Calculated properties

amorphous gallium zinc oxide with an atomic Ga:Zn ratio of 2:1, O atom (neighbours Ga at 1.86 Å (which has 4 O), Ga at 1.89 Å (4 O), Ga at 1.90 Å (4 O)), defect-free, quenched sample 8, 1 eV broadening, energy scale calibrated to ZnO's measured peak | LAK with a full core hole on r2SCAN geometries (remark: not checked against measurements; a learned potential made the glass) | σ_peak (O K-edge absorption, 1st of 3 peaks): 1.03 Mb | absolute height of the 2nd of 3 peaks in the oxygen K-edge absorption spectrum: 1.25 Mb | O K-edge XAS peak height (absolute cross section, 3rd of 3 peaks): 0.40 Mb
bixbyite Y₂O₃, silicon incorporated on the yttrium sublattice (Si_Y), on the Y site with 6 O neighbours at a mean 2.28 Å, net spin 0 μB at charge +1 and 1 μB at charge 0 | HISS (remark: one charge is never the lowest (negative U); the host also self-traps holes; such values missed their lab check) | Eem for hole capture at q = 0 (vertical, if radiative): 4.39 eV